Calculated properties

At the r2SCAN+rVV10 level, amorphous Sn0.53Zn0.22Si0.15In0.1O1.73 (remark: a learned potential made the glass) shows a dens. of 5.843 g/cm³, an elastic modulus (E) of 108.608 GPa, a mean cation coordination number of 5.265, an average bond distance of 2.011 angstrom and a formation energy relative to the pure elements of -1.913 eV/atom. According to r2SCAN+rVV10, amorphous SiBNH (atomic ratio Si:B:N:H = 22:27:27:24, mass density 2.616 g cm⁻³) (remark: a learned potential made the glass; the glass is under strong stress) has a scalar pressure P of 10.6 GPa. According to r²SCAN, amorphous Si69Al24Sc7 oxynitride with 33% N (remark: a learned potential made the glass) has a calculated bandgap energy with band tails included of 3.072 eV. At the HSE06 level, a Sn-for-Hf substitution in amorphous hafnium-oxygen (33.3 at.% Hf and 66.7 at.% O) (remark: this method missed its lab check; a learned potential made the glass) shows a standard deviation of the vertical -1 → 0 trap level above the valence band edge, taken over sites of 0.49 eV, a standard deviation of the vertical -1 → -2 trap level above the valence band edge, taken over sites of 0.41 eV and a standard deviation of the vertical -2 → -1 trap level above the valence band edge, taken over sites of 0.53 eV. According to r2SCAN+rVV10, amorphous germanium-antimony-tellurium (22.2 at.% Ge, 22.2 at.% Sb and 55.6 at.% Te) (remark: a learned potential made the glass; this method failed its lab check; its conductivities tend to be low) has an AF thermal conductivity at 300 K of 0.160 W/mK and a thermal diffusivity a (T = 300 K) of 0.132 mm²/s. According to r2SCAN+rVV10, amorphous Se0.44Si0.32As0.24 (remark: a learned potential made the glass; this method failed its lab check; its conductivities tend to be low) has an Allen–Feldman thermal conductivity κAF at T = 100 K of 0.135 W/mK, an Allen–Feldman thermal conductivity κAF at T = 150 K of 0.148 W/mK, an Allen–Feldman thermal conductivity κAF at T = 200 K of 0.156 W/mK, an Allen–Feldman thermal conductivity κAF at T = 250 K of 0.161 W/mK, an Allen–Feldman thermal conductivity κAF at T = 400 K of 0.167 W/mK and an Allen–Feldman thermal conductivity κAF at T = 500 K of 0.169 W/mK. At the r2SCAN+rVV10 level, amorphous Al43Ge29P19Si9 oxide (remark: a learned potential made the glass) shows a dens. of 3.069 g/cm³, an elastic modulus (E) of 74.489 GPa, a mean cation coordination number of 4.181, an average bond distance of 1.716 angstrom and a formation energy relative to the pure elements of -2.550 eV/atom. At the r2SCAN+rVV10 level, amorphous Ge0.47Se0.45As0.08 (remark: a learned potential made the glass; this method failed its lab check; its conductivities tend to be low) shows an Allen–Feldman thermal conductivity κAF at T = 600 K of 0.214 W/mK. According to HSE06, B on Al's site in amorphous HfAl2O5 (mean over sites) (remark: this method failed its lab check; a learned potential made the glass; the carrier often lies away from the defect) has an E(+/0) - E_VBM of 0.77 eV, an E_CBM - E(+/0) of 4.96 eV, an E(0/−) - E_VBM of 5.25 eV and an E_CBM - E(0/−) of 0.48 eV. At the r2SCAN+rVV10 level, amorphous zirconium hafnium oxide (Zr0.67Hf0.33O2) (remark: a learned potential made the glass) shows a mass density ρm of 6.86 g/cm³. According to r2SCAN+rVV10, amorphous In65Ga35 oxide (remark: a learned potential made the glass) has a minimum thermal conductivity at 300 K (Cahill-Pohl model) of 0.92 W/mK, a Cahill-Pohl minimum thermal conductivity at high temperature of 1.0 W/mK, a P-wave velocity VP of 4.95 km s⁻¹ and a transverse speed of sound of 2.54 km s⁻¹. At the r2SCAN with HSE06's shift level, amorphous HfTeOx (Hf:Te = 92:8) (remark: a learned potential made the glass) shows a calculated Tauc band gap of 4.492 eV and a refractive index at a wavelength of 633 nm of 2.110. According to r2SCAN+rVV10, amorphous Te0.49Se0.39Sb0.12 (remark: a learned potential made the glass) has a mass density ρm of 5.38 g/cm³. According to r2SCAN+rVV10, amorphous zirconium hafnium oxide (Zr0.9Hf0.1O2) (remark: a learned potential made the glass) has a minimum thermal conductivity at 300 K (Cahill-Pohl model) of 1.1 W/mK, a Cahill-Pohl minimum thermal conductivity at high temperature of 1.3 W/mK, a P-wave velocity VP of 5.94 km s⁻¹ and a transverse speed of sound of 3.06 km s⁻¹. At the r²SCAN level, amorphous Ni51Zr49 (remark: a learned potential made the glass) shows a dens. of 7.561 g/cm³, a mean coordination of 12.133, an average bond distance of 2.857 angstrom and a formation energy relative to the pure elements of -0.309 eV/atom. According to r2SCAN+rVV10, amorphous Ge0.47Se0.29Te0.15Sb0.09 (remark: a learned potential made the glass) has a harmonic heat capacity at 500 K of 0.282 kJ/(kg K) and a harmonic heat capacity at 600 K of 0.283 kJ/(kg K). According to r²SCAN, amorphous Fe80B12Nb8 (remark: a learned potential made the glass) has a harmonic heat capacity at 100 K of 0.228 kJ/(kg K), a harmonic heat capacity at 150 K of 0.315 kJ/(kg K), a harmonic heat capacity at 200 K of 0.365 kJ/(kg K), a harmonic heat capacity at 250 K of 0.395 kJ/(kg K), a harmonic heat capacity at 300 K of 0.413 kJ/(kg K) and a harmonic heat capacity at 400 K of 0.435 kJ/(kg K). At the r2SCAN+rVV10 level, amorphous indium gallium tin oxide (Ga/(In+Ga+Sn) = 0.36, Sn/(In+Ga+Sn) = 0.16) (remark: a learned potential made the glass) shows a harmonic heat capacity at 100 K of 0.173 kJ/(kg K), a harmonic heat capacity at 150 K of 0.254 kJ/(kg K), a harmonic heat capacity at 200 K of 0.317 kJ/(kg K), a harmonic heat capacity at 250 K of 0.363 kJ/(kg K), a harmonic heat capacity at 300 K of 0.397 kJ/(kg K) and a harmonic heat capacity at 400 K of 0.440 kJ/(kg K). At the r2SCAN+rVV10 level, amorphous Te0.78Sb0.22 (remark: a learned potential made the glass; this method failed its lab check; its conductivities tend to be low) shows an Allen–Feldman thermal conductivity κAF at T = 100 K of 0.151 W/mK, an Allen–Feldman thermal conductivity κAF at T = 150 K of 0.157 W/mK, an Allen–Feldman thermal conductivity κAF at T = 200 K of 0.159 W/mK, an Allen–Feldman thermal conductivity κAF at T = 250 K of 0.160 W/mK, an Allen–Feldman thermal conductivity κAF at T = 400 K of 0.161 W/mK and an Allen–Feldman thermal conductivity κAF at T = 500 K of 0.161 W/mK. At the r2SCAN+rVV10 level, amorphous silicon yttrium aluminum oxynitride (Si0.68Y0.2Al0.12O0.566N0.849) (remark: a learned potential made the glass; this method failed its lab check; its conductivities tend to be low) shows an Allen–Feldman thermal conductivity κAF at T = 100 K of 0.412 W/mK, an Allen–Feldman thermal conductivity κAF at T = 150 K of 0.627 W/mK, an Allen–Feldman thermal conductivity κAF at T = 200 K of 0.791 W/mK, an Allen–Feldman thermal conductivity κAF at T = 250 K of 0.913 W/mK, an Allen–Feldman thermal conductivity κAF at T = 400 K of 1.13 W/mK and an Allen–Feldman thermal conductivity κAF at T = 500 K of 1.20 W/mK. According to r2SCAN+rVV10, amorphous Hf57Al31Ti6Zr6 oxide (remark: a learned potential made the glass) has a harmonic heat capacity at 100 K of 0.133 kJ/(kg K), a harmonic heat capacity at 150 K of 0.206 kJ/(kg K), a harmonic heat capacity at 200 K of 0.266 kJ/(kg K), a harmonic heat capacity at 250 K of 0.312 kJ/(kg K), a harmonic heat capacity at 300 K of 0.347 kJ/(kg K) and a harmonic heat capacity at 400 K of 0.393 kJ/(kg K). At the r2SCAN+rVV10 level, amorphous In57Ge22Sn13Si8 oxide (remark: a learned potential made the glass; this method failed its lab check; its conductivities tend to be low) shows an Allen–Feldman thermal conductivity κAF at T = 600 K of 0.764 W/mK. At the r2SCAN+D3 level, amorphous Ge0.39S0.366Se0.244 (remark: a learned potential made the glass) shows an energy of formation (E_form) of -0.234 eV/atom. At the r2SCAN+rVV10 level, amorphous Ta59Lu22Si19 oxide (remark: a learned potential made the glass) shows an average Lu Born effective charge Z* of 3.89 e, an average O Born effective charge Z* of -2.25 e, an average Si Born effective charge Z* of 3.74 e and an average Ta Born effective charge Z* of 5.68 e.